First-principles data

Calculations on initially bare rutile SnO2(110), after adsorbing 1.6 HF per nm² (1.29 nm² cell) with r2SCAN+rVV10 (remark: from a provisional projection; sensitive to the slab's thickness) yield a mean H-O ICOHP (added H bonded to 1 O) of -9.22 eV and a mean H-O bond order ICOBI (added H bonded to 1 O) of 0.76.
With r2SCAN+rVV10, we obtain for TiO₂-ended tetragonal SrTiO₃(001) after HCl adsorption at 0.8 per nm² on the bare surface (1.21 nm² supercell) (remark: from a provisional projection) a mean H-O ICOHP (added H bonded to 1 O) of -9.45 eV and a mean H-O bond order ICOBI (added H bonded to 1 O) of 0.78.